Task: estimate the r2SCAN+U result for orthorhombic SrCeO₂I (space group #63).
Answer: hole mass (along b) 23 m_e, hole mass (along c) 25 m_e and hole mass (along a) 45 m_e